Simulation summary

Compound; Space group; Case; Method; Remark; Result; observed
rhombohedral RuCoSi4 (ruthenium cobalt silicide); R-3m, #166; -; SCAN; -; electronic density of states near the Fermi level (within about 0.4 eV) 0.374 states/eV per atom; -
tetragonal intermetallic Fe4PtPd2Ni3; P4mm, #99; -; MACE-MPA-0 (machine-learned potential); -; "c44 101.9 GPa; ν_H 0.328; polycrystalline longitudinal elastic wave velocity v_l 5.151 km/s; shear sound speed (polycrystalline) 2.606 km/s; Debye temperature Θ_D from the average sound velocity 370.3 K"; -
CsCl-type LaSb; Pm-3m; -; MS-PBEl; -; calculated VBM–CBM gap 0.00 eV; LaSb (NaCl type, Fm-3m): band gap 0 eV (a metal, no gap)
trigonal Fe2Ga2O5 (iron gallium oxide); P-3m1, #164; -; HSE06; doubtful: it includes the strain energy of another functional's geometry; E_f -1.70 eV/atom; -
TiZr2C2; Immm; +3% biaxial strain in the (001) plane, other dimensions held; PBEsol; -; calculated VBM–CBM gap 0.00 eV; -
triclinic B4Cu4SSe6Te; P1, #1; -; HSE06; -; average volume per atom 17.1 Å³ per atom; -
Ir6Cu3AlIn2; C2/m; on the lattice of Ag6Cu3AlIn2; PBEsol; -; calculated VBM–CBM gap 0.00 eV; -
orthorhombic CGeSi5Sn; P222, #16; under uniaxial strain of -1.5% in the [001] direction; r²SCAN; -; calculated VBM–CBM gap 0.00 eV; -
PdPbF6; R-3m; -; PBEsol; without LO-TO splitting; ω_max(Γ) 569 cm^-1; -
W2TiSe6; P-6m2; -; GFN1-xTB (tight binding); doubtful: it relaxed to a cell whose proportions differ from the given one's by over 8%; average volume per atom 19.3 Å³ per atom; -
TeO2; C2/c; -; DD-r2SCANH; -; calculated VBM–CBM gap 4.71 eV; TeO2 (amorphous): optical gap 3.79 eV (bulk glass)
tetragonal Cd4Ag4Bi3Sb (cadmium silver bismuth antimonide); I4mm, #107; -; r²SCAN; without LO-TO splitting; ω_max(Γ) 123 cm^-1; -
monoclinic C6H8N2; P2_1/c, #14; under an applied pressure of 4.5 GPa; DSH; -; calculated lowest direct bandgap 5.670 eV; -
rhombohedral RaPbCl6 (radium lead chloride); R-3, #148; -; r²SCAN; -; average volume per atom 28.1 Å³ per atom; -
orthorhombic YbI2 (ytterbium iodide); Pnnm, #58; [001]–[100] shear strain: +5.4%; HSE06+BSE; -; optical transition energy (median) 6.027 eV; -
triclinic C5H13N3O3; P-1, #2; +1% biaxial strain parallel to (001); r2SCAN+D3(BJ); doubtful; electron band mass 6.84 m_0; -